Simulation summary

## Si (space group Fd-3m), ordered alloy with Ga substituting for 1 of 16 Si atoms, charge-neutral Si<sub>15</sub>Ga cell with F-43m symmetry, sheared on the (111) plane in the [11-2] direction, remaining stresses relaxed to zero
r²SCAN results
volumetric strain at a shear strain of 42%: -6.4 %
volumetric strain at a shear strain of 45.5%: -7.5 %